Formula & Symmetry & Case & Theory & Remark & Result \\
\hline
diamond cubic Si & Fd-3m & Pd on Si's site, net spin 0 μB at charge 0 and 1 μB at charge -1 & DD-r2SCAN & the spin is unsure; such values missed their lab check & emission width at 0 K (electron capture at charge 0) 0.10 eV \\
monoclinic HfO2 & P21/c & Tc on Hf's site, net spin 3 μB at charge 0 and 2 μB at charge -1 & HSE06 & the host also self-traps holes; such values missed their lab check & emission width at 0 K (hole capture at charge -1) 0.53 eV \\
β-trisilicon tetranitride & - & N-site Sb (Sb_{N}), 3-coordinate N site, mean N–Si bond length 1.74 Å, spin-only moments 0 μB (charge +4) and 1 μB (charge +3) & r2SCAN & it has rearranged away from the named sites; an unsure charge correction; one charge would lose its carrier to a band; such values missed their lab check & emission width at 0 K (electron capture at charge +4) 0.48 eV \\